## silicon-rich hydrogenated amorphous silicon nitride (SiN:H) with 13% H (modelled as Si52N56H16), reaction Si-H + HF → Si-F + H2 of one molecule with one Si-H bond, at one 1.47 Å bond picked for a low transition state, with the attacked Si bonded to 1 H and 3 N, and the leaving H to 1 Si
transition-state theory on r2SCAN+rVV10 results
remark: not checked against measurements; the glass is a bond-switching model; may be several orders of magnitude too high; the highest of 2 saddles; the H passes by way of another atom; no tunnelling or back reaction
log10 of the first-order rate constant in s⁻¹ at 25 °C for a molecule adjacent to the bond: 11.7
log10 per-bond rate (s⁻¹, equilibrated with 1 bar of gas, 25 °C): -11.1

## surface-hydroxylated m-HfO2(-111) (2.3 OH_t and 2.3 OH_br per nm²), surface Hf atom (bonded to 6 O, and to O of the adsorbate; 1.8 Å below the adsorbate-free surface's top heavy atom) beside intact adsorbed tBuCOOH, 0.76 nm⁻² coverage
PBEsol ΔSCF on r2SCAN+rVV10 geometries results
remark: its lab check passed, but had no case like this; its calibration, in a metal, may not carry over; at best metastable, as a reacted form is lower; less sure for a transition metal in a compound
Hf 4f7/2 binding energy (referenced to the vacuum level of the adsorbate-free surface, calibrated to one measured line): 21.17 eV

## Si42C10O64 model of amorphous silicon oxycarbide containing 9 at.% carbon and no hydrogen, one CH4 molecule, at the bottleneck of one simulation cell, within a ring of 12 Si, 1 C and 11 O, centered 2.7 Å from the nearest atom of the unperturbed glass, shortest contact H···O 2.16 Å
transition-state theory on r2SCAN+rVV10 results
remark: not checked against measurements; the glass is a bond-switching model; may hold only below about 10^5 Pa; uncertain by an order of magnitude or more; a real film may be far more permeable
log₁₀ gas permeability in mol·m/(m²·s·Pa), that cell, dilute limit, 25 °C: -15.6

## H adsorbed on clean Al(111), coverage 4.8 nm⁻², 0.83 nm² supercell
r2SCAN+rVV10 results
remark: a rebuilt layer, which a real surface needn't reach; from a provisional projection
⟨ICOHP⟩ of intact Al–Al back bonds, before modification, surface Al sites taking up 1 added H: -1.95 eV
mean ICOHP per intact Al–Al back bond in the modified surface, surface Al carrying 1 added H: -1.81 eV

## second transition state in the aqueous cleavage of the Si-O bond of Si(OH)-O at a corner of the prism Si6O9, on the edge between its two triangles, whose other corners bear H (a cluster model of SiO2) by H3PO4, 3 further explicit waters, etchant at 1 mol/L, associative path; at this point: Si-O breaks and 2 H transfers
ωB97M-V/SMD//B3LYP-D4 results
Wiberg bond order (WBO) of the silicon–oxygen bond to the leaving group: 0.35
IAO charge on the central Si atom: 1.87 e
IAO charge q(O) of the leaving atom: -0.90 e

## aqueous half-reaction [RuO3(OH)(H2O)] + e⁻ ⇌ [RuO3(OH)(H2O)]⁻
ωB97M-V/SMD//B3LYP-D4 with no outer waters and a literature proton hydration energy results
remark: this method missed its lab check; the method's mean absolute error on like measurements is 0.49 V
standard reduction potential on the SHE scale: 1.56 V

## decomposition of surface-bound SiF2 to surface-bound SiF and fluorine adatom on Mo(111)
harmonic transition-state theory on r2SCAN+rVV10//rev-vdW-DF2 results
remark: the same calculation in rev-vdW-DF2 missed its lab check on barriers
decadic logarithm of the forward rate coefficient in s⁻¹ at 200 °C: 9.8
decadic logarithm of the forward rate coefficient in s⁻¹ at 300 °C: 10.3
decadic logarithm of the forward rate coefficient in s⁻¹ at 400 °C: 10.7
log₁₀(k_−1/s⁻¹), reverse step, per site with θ = 1 for each reacting adsorbate, T = 300 °C: 7.6
log10 of the fraction of gas-phase collisions with the surface that lead to reaction at 300 °C: 0.0

## amorphous 10:1:1 indium-gallium-zinc oxide, O atom (bonded to 3 In; 2.94 Å from the defect) at interstitial H (charge +1; as a hydroxyl; nearest metals Zn at 2.2 Å, In at 2.5 Å, In at 2.6 Å, In at 2.7 Å and In at 2.9 Å)
LAK on r2SCAN geometries results
remark: such values missed their lab check; a learned potential made the glass; the sign means little, as η is near 1
electric quadrupole coupling constant C_Q of the O-17 nucleus: 4.38 MHz